DFT results

According to r²SCAN, Au6YCa2 (C2/m, no. 12) has a mean net atomic charge of Ca from Bader analysis of 1.41 e, a mean net atomic charge of Y from Bader analysis of 1.82 e and a mean net atomic charge of Au from Bader analysis of -0.77 e.
At the r²SCAN level, Au2Y3Si4 (C2/m, no. 12) shows a mean net atomic charge of Y from Bader analysis of 1.75 e, a mean net atomic charge of Au from Bader analysis of -1.79 e and a mean net atomic charge of Si from Bader analysis of -0.42 e.
According to r²SCAN+rVV10, AgTe (C2/m, no. 12) has a mean net atomic charge of Ag from Bader analysis of 0.19 e and a mean net atomic charge of Te from Bader analysis of -0.19 e.
According to r²SCAN+rVV10, La2CaO2 (I4/mmm, no. 139) has a mean net atomic charge of Ca from Bader analysis of -0.50 e, a mean net atomic charge of La from Bader analysis of 1.64 e and a mean net atomic charge of O from Bader analysis of -1.39 e.
According to r²SCAN, InZn3Rh4 (R-3m, no. 166) has a mean net atomic charge of Rh from Bader analysis of -0.53 e, a mean net atomic charge of Zn from Bader analysis of 0.46 e and a mean net atomic charge of In from Bader analysis of 0.73 e.
According to r²SCAN+rVV10, C8H10I2 (C2/c, no. 15) has a mean net atomic charge of C from Bader analysis of -0.06 e, a mean net atomic charge of H from Bader analysis of 0.03 e and a mean net atomic charge of I from Bader analysis of 0.09 e.
According to r²SCAN, SnCr2MgSe6 (R3, no. 146) has a mean net atomic charge of Mg from Bader analysis of 1.67 e, a mean net atomic charge of Cr from Bader analysis of 1.28 e, a mean net atomic charge of Sn from Bader analysis of 1.39 e and a mean net atomic charge of Se from Bader analysis of -0.94 e.
At the r²SCAN level, Ag2GeF6 (P2_1/c, no. 14) shows a mean net atomic charge of Ag from Bader analysis of 0.84 e, a mean net atomic charge of Ge from Bader analysis of 2.78 e and a mean net atomic charge of F from Bader analysis of -0.74 e.
According to r²SCAN, GaCo2Mn2Ge (Pmc2_1, no. 26) has a mean net atomic charge of Mn from Bader analysis of 0.57 e, a mean net atomic charge of Co from Bader analysis of -0.36 e, a mean net atomic charge of Ga from Bader analysis of -0.06 e and a mean net atomic charge of Ge from Bader analysis of -0.35 e.
According to r²SCAN, NpPaO6 (I4/mmm, no. 139) has a mean net atomic charge of Pa from Bader analysis of 3.05 e, a mean net atomic charge of Np from Bader analysis of 3.03 e and a mean net atomic charge of O from Bader analysis of -1.01 e.
According to r²SCAN, ordered Ba0.5Ca0.5Sn (Cmcm, no. 63) has a mean net atomic charge of Ba from Bader analysis of 1.15 e, a mean net atomic charge of Ca from Bader analysis of 1.35 e and a mean net atomic charge of Sn from Bader analysis of -1.25 e.
At the r²SCAN+rVV10 level, Zr2Te4O11Cl2 (P-1) shows a mean net atomic charge of Zr from Bader analysis of 2.76 e, a mean net atomic charge of Te from Bader analysis of 2.41 e, a mean net atomic charge of Cl from Bader analysis of -0.69 e and a mean net atomic charge of O from Bader analysis of -1.26 e.
At the r²SCAN+rVV10 level, Tl2Cs3I2Br5 (I4/mmm, no. 139) shows a mean net atomic charge of Cs from Bader analysis of 0.86 e, a mean net atomic charge of Tl from Bader analysis of 0.84 e, a mean net atomic charge of I from Bader analysis of -0.63 e and a mean net atomic charge of Br from Bader analysis of -0.60 e.
At the r²SCAN level, Na2Rh2SnO6 (C2/m) shows a mean net atomic charge of Na from Bader analysis of 0.88 e, a mean net atomic charge of Rh from Bader analysis of 1.30 e, a mean net atomic charge of Sn from Bader analysis of 2.44 e and a mean net atomic charge of O from Bader analysis of -1.14 e.
According to r²SCAN+rVV10, RhNi2Ba2 (R-3m, no. 166) has a mean net atomic charge of Ba from Bader analysis of 0.82 e, a mean net atomic charge of Ni from Bader analysis of -0.36 e and a mean net atomic charge of Rh from Bader analysis of -0.80 e.
At the r²SCAN+rVV10 level, SmRbGeSe4 (P2_12_12_1, no. 19) shows a mean net atomic charge of Rb from Bader analysis of 0.84 e, a mean net atomic charge of Sm from Bader analysis of 1.89 e, a mean net atomic charge of Ge from Bader analysis of 1.01 e and a mean net atomic charge of Se from Bader analysis of -0.94 e.
At the r²SCAN level, GaRuCo2C (P4/mmm, no. 123) shows a mean net atomic charge of Co from Bader analysis of 0.33 e, a mean net atomic charge of Ru from Bader analysis of -0.02 e, a mean net atomic charge of Ga from Bader analysis of 0.46 e and a mean net atomic charge of C from Bader analysis of -1.10 e.
According to r²SCAN, τ-Co20Ti3B6 has a mean net atomic charge of Ti from Bader analysis of 1.48 e, a mean net atomic charge of Co from Bader analysis of -0.06 e and a mean net atomic charge of B from Bader analysis of -0.54 e.
At the r²SCAN level, SnIn3Cu8 (P3m1, no. 156) shows a mean net atomic charge of Cu from Bader analysis of -0.18 e, a mean net atomic charge of In from Bader analysis of 0.40 e and a mean net atomic charge of Sn from Bader analysis of 0.22 e.
According to r²SCAN+U, Mo2FeNaO8 (C2/c, no. 15) has a mean net atomic charge of Na from Bader analysis of 0.91 e, a mean net atomic charge of Fe from Bader analysis of 2.04 e, a mean net atomic charge of Mo from Bader analysis of 2.78 e and a mean net atomic charge of O from Bader analysis of -1.06 e.
At the r²SCAN level, Cu3PtPd4 (Pmma, no. 51) shows a mean net atomic charge of Pd from Bader analysis of -0.13 e, a mean net atomic charge of Pt from Bader analysis of -0.33 e and a mean net atomic charge of Cu from Bader analysis of 0.28 e.
At the r²SCAN+rVV10 level, C14H10N4S2 (P2_1/c, no. 14) shows a mean net atomic charge of C from Bader analysis of 0.26 e, a mean net atomic charge of H from Bader analysis of 0.11 e, a mean net atomic charge of N from Bader analysis of -1.32 e and a mean net atomic charge of S from Bader analysis of 0.25 e.
According to r²SCAN+rVV10, NaCaI3 (P-6c2) has a mean net atomic charge of Na from Bader analysis of 0.87 e, a mean net atomic charge of Ca from Bader analysis of 1.51 e and a mean net atomic charge of I from Bader analysis of -0.79 e.
According to r²SCAN, ZnRhSc (Cmcm, no. 63) has a mean net atomic charge of Sc from Bader analysis of 1.57 e, a mean net atomic charge of Rh from Bader analysis of -1.52 e and a mean net atomic charge of Zn from Bader analysis of -0.05 e.